Simulation summary

At the ωB97M-V//r2SCAN+rVV10 level, the reaction [C2F3O2]* + Ru(tmm)(CO)3 → [C2F3O2]Ru(tmm)(CO)2* + CO (Ru(tmm)(CO)3 = tricarbonyl(trimethylenemethane)ruthenium) at a full inhibitor layer of CF3COOH (bound by CF3COOH + OH* → C2O2F3* + H2O; 3.4 per nm²), less one molecule per cell, on amorphous SiO₂ with 4.1 OH/nm² (A = 1.45 nm² per cell) (remark: not checked against measurements; an unconfirmed saddle; one patch of a glass that a learned potential made; the slab has a lower form) shows a TS energy relative to separated reactants of 0.94 eV and an E_a from the adsorbed state of 1.61 eV.
At the optB88-vdW//r2SCAN+rVV10 level, the reaction [C2H2O2]H* + RuO4 → [C2H2O2]ORuO2(OH)* at a full inhibitor layer of acetic acid (bound by AcOH → C2H3O2* + ½ H2; 7.6 per nm²) on Ru(0001) (clean surface) (A = 1.57 nm² per cell) (remark: not checked against measurements; from a constrained structure, not a true saddle) shows a TS energy relative to separated reactants of 0.20 eV.
At the PBE0-D3(BJ) on r2SCAN+rVV10 geometries level, the reaction Al-O + NH3 → Al-NH2 + H-O of one molecule with one Al-O bond in vitreous Al₂O₃ (one typical site: 1.91 Å bond, attacked Al with 5 O neighbors, leaving O with 4 Al neighbors, angles to the bond 91°, 92° and 156°) (remark: barely checked against measurements; a learned potential made the glass; other bonds change too; probably about 0.2 eV too low, to judge by coupled cluster on molecules; the search is unsure in glasses with a metal; the attacked bond doesn't fully break) shows a ΔE‡ (relative to the separated gas molecule and glass) of 2.21 eV.
At the HSE06-D3(BJ)//r2SCAN+rVV10 level, the reaction O-H* + HfCl4 → O-HfCl3* + HCl at a full inhibitor layer of bis(dimethylamino)dimethylsilane (bound by SiMe2(NMe2)2 + H* → SiC4H12N* + C2H7N; 2.0 per nm²) on β-Si3N4(0001) with 6.0 OH and 6.0 NH per nm² (1.50 nm² cell) (remark: not checked against measurements; the slab has a lower form) shows a TS energy relative to separated reactants of 0.50 eV, an E_a from the adsorbed state of 1.38 eV, a transition-state energy difference between the inhibited and uninhibited surfaces (inhibited − uninhibited, each at its best site) of 0.47 eV, a reaction energy from the separated reactants to the adsorbed products of 0.41 eV and a reaction energy to the fully separated products, referenced to the separated reactants of 0.46 eV.
According to rev-vdW-DF2//r2SCAN+rVV10, the reaction [C2H3O2]* + Hf(NMe2)4 → NMe2* + [C2H3O2]Hf(NMe2)3* (Hf(NMe2)4 = tetrakis(dimethylamido)hafnium) at a full inhibitor layer of acetic acid (bound by AcOH → C2H3O2* + ½ H2; 7.4 per nm²) on W(110) (clean surface) (A = 1.48 nm² per cell) (remark: not checked against measurements; from a constrained structure, not a true saddle) has a TS energy relative to separated reactants of 7.38 eV and an E_a from the adsorbed state of 7.89 eV.